First-principles data

## (11-20)-oriented Y2GdN3 surface [P-3m1], 6.9 Å thick film
GGA-PBEsol results
IP: 2.60 eV